DFT results

In4GeS3 (Pmmn), point defect Sn_{Ge}, sublattice concentration 1/4 | r2SCAN meta-GGA | density of states within about 0.4 eV of the Fermi level 0.224 states/eV per atom
AuCuIn4 (P4/mmm) | DFT (PBEsol) | density of states within about 0.4 eV of the Fermi level 0.312 states/eV per atom
HfNbTi2O8 (C222), neutral O vacancy (next to 1 Hf, 1 Nb and 1 Ti), 36-atom cell | HSE06 hybrid DFT | density of states within about 0.4 eV of the Fermi level 0.104 states/eV per atom | spin polarisation near the Fermi level 67.09 % | net spin moment of the cell 2.999 μB | largest spin moment on one atom 0.577 μB
WGe2 (I4/mmm), Bi substituting for W, 1 in 9 | TM | density of states within about 0.4 eV of the Fermi level 0.299 states/eV per atom